First-principles data

Within r²SCAN+rVV10, centrosymmetric orthorhombic (Pbcn) Hf0.5Zr0.5O2 with Y dopants on 6.25% and Ta dopants on 6.25% of the metal sites (in-plane cell vectors of the polar phase's (001) plane scaled by 0% biaxial strain, own orientation of lowest energy, one special quasi-random Hf14Zr14Y2Ta2O64 cell) is found to have an effective number of nearest neighbors of Y of 5.9, a mean interatomic distance from Y to its bonded neighbors of 2.238 angstrom, an effective number of nearest neighbors of Hf of 5.8, a mean interatomic distance from Hf to its bonded neighbors of 2.090 angstrom, an effective number of nearest neighbors of Zr of 5.8 and a mean interatomic distance from Zr to its bonded neighbors of 2.105 angstrom.

Within r²SCAN+rVV10, Y:HfO2 in the antipolar Pbca phase, 12.5 cation% Y, with compensating V_O on 3.12% of O sites (in-plane cell vectors of the polar phase's (111) plane scaled by +2% biaxial strain, own orientation of lowest energy, one special quasi-random Hf28Y4O62 cell) is found to have an effective number of nearest neighbors of Y of 6.7, a mean interatomic distance from Y to its bonded neighbors of 2.292 angstrom, an effective number of nearest neighbors of Hf of 6.5, a mean interatomic distance from Hf to its bonded neighbors of 2.134 angstrom, an effective number of nearest neighbors of O of 3.4 and a mean interatomic distance from O to its bonded neighbors of 2.146 angstrom.